First-principles data

| formula | symmetry | theory | result |
|---|---|---|---|
| Sc7Si2Te2 | Imm2 | DFT-r2SCAN | Sc-3d N(EF) per eV per Sc atom 0.77; Si-3p N(EF) per eV per Si atom 0.11; Te-5s N(EF) per eV per Te atom 0.006; Te-5p N(EF) per eV per Te atom 0.062 |
| U4Ni11Ga20 | C2/m | DFT-r2SCAN | U-6d N(EF) per eV per U atom 0.33; U-5f N(EF) per eV per U atom 1.61; Ni-3d N(EF) per eV per Ni atom 0.38; Ga-4s N(EF) per eV per Ga atom 0.026; Ga-4p N(EF) per eV per Ga atom 0.17 |
| TiNbFe2 | P4/mmm | DFT-r2SCAN | Ti-3d N(EF) per eV per Ti atom 0.43; Nb-4d N(EF) per eV per Nb atom 0.70; Fe-3d N(EF) per eV per Fe atom 0.90 |
| Ba2Pd3Cu | R-3m | DFT-r2SCAN | Ba-5d N(EF) per eV per Ba atom 0.55; Pd-4d N(EF) per eV per Pd atom 0.16; Cu-3d N(EF) per eV per Cu atom 0.096 |
| Mo₆AlSi | Pm-3, #200 | DFT-r2SCAN | Mo-4d N(EF) per eV per Mo atom 0.55; Al-3p N(EF) per eV per Al atom 0.14; Si-3p N(EF) per eV per Si atom 0.13 |
| TiNbCu | P4/nmm | DFT-r2SCAN | Ti-3d N(EF) per eV per Ti atom 1.13; Nb-4d N(EF) per eV per Nb atom 0.92; Cu-3d N(EF) per eV per Cu atom 0.078 |
| Sr₂Ir₃CuSn₄ | P-4m2, #115 | DFT-r2SCAN | Sr-4d N(EF) per eV per Sr atom 0.50; Ir-5d N(EF) per eV per Ir atom 0.75; Cu-3d N(EF) per eV per Cu atom 0.12; Sn-5s N(EF) per eV per Sn atom 0.052; Sn-5p N(EF) per eV per Sn atom 0.47 |
| Y₃CSb | Cmmm, #65 | DFT-r2SCAN | Y-4d N(EF) per eV per Y atom 0.66; C-2p N(EF) per eV per C atom 0.076; Sb-5s N(EF) per eV per Sb atom 0.011; Sb-5p N(EF) per eV per Sb atom 0.083 |